[HSE] TiCaSiO5 (space group C2/c): theoretical Eg^dir = 4.78 eV
[r²SCAN] Gd3SnC (space group Pm-3m): density = 8.27 g/cm^3, energy above the convex hull of competing phases = -84 meV atom⁻¹, cohesion energy = 5.27 eV/atom, density of states at the Fermi level = 0.30 per eV per atom
[r2SCAN+rVV10] Tl8K2Se5 (space group C2): shear modulus = 11 GPa, E = 27 GPa
[r2SCAN+rVV10] CsC2N3 (space group P1): shear modulus = 12 GPa, E = 32 GPa
[HSE] BaF2 (space group P21/m): theoretical E_gap = 8.14 eV; vs measured: BaF2 (fluorite, Fm-3m): band gap 10.59 eV (low temperature)
[r²SCAN] Tl3Ho5 (space group Pnma) (remark: 4f moments left out): magnetization M = 0.06 Bohr magnetons per atom
[r²SCAN] KIF5(HF2) (space group Amm2): density = 3.39 g/cm^3, energy above the convex hull of competing phases = 52 meV atom⁻¹, cohesion energy = 3.01 eV/atom
[GGA-PBE] Th3Cs4O8 (space group R-3m): magnetization M = 0.00 Bohr magnetons per atom
[GGA-PBE] Au3SrSi (space group I4mm), spin-paired calculation: density = 10.72 g/cm^3, cohesion energy = 3.62 eV/atom, density of states at the Fermi level = 0.392 per eV per atom
[HSE] MnLiAs (space group P4/nmm): theoretical E_gap = 1.49 eV
[r2SCAN+rVV10] AuLiSe (space group Fddd): theoretical E_gap = 1.75 eV
[r²SCAN] Al2Ga2Nd (space group I4/mmm): E_form = -0.51 eV/atom